Computed values

GdDyH<sub>2</sub>I<sub>4</sub> (space group P-6m2, hexagonal)
functional: r2SCAN+rVV10 shifted to the HSE06 gap
refractive index at 589 nm (across c): 2.32
refractive index at 589 nm (along c): 2.30

LiBaP (space group P63/mmc)
functional: r2SCAN+rVV10 shifted to the HSE06 gap
refractive index at 589 nm (across c): 3.29
refractive index at 589 nm (along c): 3.46

C<sub>8</sub>H<sub>18</sub>N<sub>2</sub>S (space group P-1, triclinic)
functional: r2SCAN+rVV10 shifted to the HSE06 gap
refractive index at 589 nm (at 30° from a): 1.58
refractive index at 589 nm (at 39° from c): 1.63
refractive index at 589 nm (at 40° from b): 1.88

LaBiO2Te (space group I4mm)
functional: r2SCAN shifted to the HSE06 gap + spin-orbit coupling
refractive index at 589 nm (across c): 3.40
refractive index at 589 nm (along c): 3.47